{"compound": "gas-phase dissociation (CH2SiCl2)2 → C2H3Cl4Si2 (SMILES Cl[Si]1(Cl)[CH][Si](Cl)(Cl)C1) + H", "system": "parent molecule: 1,1,3,3-tetrachloro-1,3-disilacyclobutane", "method": "B2GP-PLYP-D3(BJ)//ωB97X-D3(BJ)", "remark": "not checked against measurements", "dissociation energy at 0 K [eV]": 4.16}